DFT results

According to DFT-PBEsol, SiO2 (space group P6322) (-3% uniaxial strain along [1-100]) has an axial stress under uniaxial loading (tensile positive) of -2.067 GPa.
According to DFT-r2SCAN, Al3Cu4 (space group I4/mmm) (ε_[001] = -1%, uniaxial) (remark: doubtful: two programs disagree under PBEsol) has an axial stress under uniaxial loading (tensile positive) of -1.293 GPa.
According to TPSS, YbPt5 (space group P6/mmm) (ε_[0001] = +2.4%, uniaxial) has an axial stress under uniaxial loading (tensile positive) of 7.379 GPa.
At the DFT-PBEsol level, CuZnO2 (space group P3m1) (ε_[1-100] = -2%, uniaxial) (remark: doubtful) shows an axial stress under uniaxial loading (tensile positive) of -1.699 GPa.
At the r2SCAN+SOC level, Pb3Sn3S4Se2 (space group P3m1) (ε_[11-20] = -1%, uniaxial) shows an axial stress under uniaxial loading (tensile positive) of -0.458 GPa.
At the DFT-PBEsol level, LaGa6Al (space group P4/mmm) (uniaxially strained by +3% along [110], zero transverse strain) shows an axial stress under uniaxial loading (tensile positive) of 2.244 GPa.
According to HSE06+D3, POI3 (space group Pmn2_1) (ε_[001] = +0.5%, uniaxial) has an axial stress under uniaxial loading (tensile positive) of 0.047 GPa.
At the PET-OMAD-S (machine-learned potential) level, Ti4VIn3 (space group I4/mmm) (ε_[100] = +1%, uniaxial) shows an axial stress under uniaxial loading (tensile positive) of 0.089 GPa.
According to DFT-r2SCAN, CoNiAgCu (space group Pmm2) (ε_[001] = -0.5%, uniaxial) has an axial stress under uniaxial loading (tensile positive) of -0.818 GPa.
At the DFT-PBEsol level, Bi-IV (ε_[001] = +3%, uniaxial) shows an axial stress under uniaxial loading (tensile positive) of 1.538 GPa.
At the EAM (force field) level, Co6PtPd (space group P4/mmm) (ε_[110] = +3.6%, uniaxial) shows an axial stress under uniaxial loading (tensile positive) of 4.620 GPa.
According to SCAN, Mn2C (space group Pnnm) (ε_[010] = +1.6%, uniaxial) (remark: doubtful) has an axial stress under uniaxial loading (tensile positive) of 3.197 GPa.